Computed values

| Formula | Space group | Case | Method | Remark | Result |
|---|---|---|---|---|---|
| In2Ti2O7 | C2/m | Al_Ti | r2SCAN with HSE06 band edges | - | charge-state transition level (+/2+) referenced to the VBM 0.96 eV |
| YCuTe2 | P3m1 | H_i | HSE06 | - | charge-state transition level (-/+) referenced to the VBM 0.24 eV; charge-state transition level (-/+) under the CBM 0.89 eV |
| CaZrV2O8 | I-4m2 | Nb_Zr | r2SCAN with HSE06 band edges | - | charge-state transition level (0/+) referenced to the VBM 3.24 eV; donor ionization energy (0/+) 0.74 eV |
| skutterudite IrP3 | - | O_P | HSE06 | - | acceptor ionization energy (-/0) 0.08 eV; charge-state transition level (-/0) under the CBM 0.64 eV |
| quartz (SiO2) | P3_221 | nearest-neighbor F_O–N_O pair | HSE06 | F_O–N_O(+1) is lower with its parts further apart | charge-state transition level (+/2+) referenced to the VBM 0.55 eV; charge-state transition level (+/2+) under the CBM 7.26 eV |
| quartz-type GeO2 | - | nearest-neighbor V_O–V_O pair | PBE0 | v_O–v_O(+4) may not be converged; v_O–v_O(+2) may not be converged | charge-state transition level (2+/4+) referenced to the VBM 2.67 eV |
| tetragonal zircon BiVO4 | I41/amd | V on Bi's site | DD-RSH-CAM | further charges may be stable | charge-state transition level (+/2+) referenced to the VBM 0.71 eV |
| Pb4ZrTi3O12 | I4mm | V_Ti, on the 2a site, fractional coordinates 0, 0, 0.77 | r2SCAN with HSE06 band edges | - | charge-state transition level (4-/0) referenced to the VBM 0.61 eV; charge-state transition level (4-/0) under the CBM 2.72 eV |
| ordered GaSb0.25As0.75 | P-43m | O_Sb | HSE06 | - | charge-state transition level (-/+) referenced to the VBM 0.68 eV; charge-state transition level (-/+) under the CBM 0.18 eV |
| scheelite-type ZrGeO4 | - | Sb_Ge | DD-RSH-CAM | - | charge-state transition level (-/+) referenced to the VBM 5.01 eV; charge-state transition level (-/+) under the CBM 1.96 eV |
| chalcopyrite BeGeP2 | - | Ge_i | HSE06 | further charges may be stable | charge-state transition level (2+/3+) referenced to the VBM 0.33 eV; charge-state transition level (2+/3+) under the CBM 1.29 eV; charge-state transition level (0/2+) referenced to the VBM 0.82 eV; charge-state transition level (0/2+) under the CBM 0.79 eV |
| CsK2Sb | Fm-3m | Sb vacancy | DD-RSH-CAM | - | charge-state transition level (+/2+) referenced to the VBM 0.75 eV; charge-state transition level (+/2+) under the CBM 1.37 eV; charge-state transition level (0/+) referenced to the VBM 2.10 eV; donor ionization energy (0/+) 0.01 eV |